Simulation summary

dehydrated amorphous SiO2 surface exposing strained silicon atoms and bearing 1.4 free OH groups per square nanometer, C atom (in C7H6O; bonded to 3 C) of reacted benzaldehyde (inserted into a surface Si-O bond), θ = 0.69 nm⁻²; r2SCAN+rVV10 (remark: one small patch, and a learned potential made the glass; the surface is metastable, as it has a lower form; other products may be lower); shortest bond length C-C: 1.39 Å; longest bond length C-C: 1.50 Å; height above the adsorbate-free surface's top heavy atom: 0.4 Å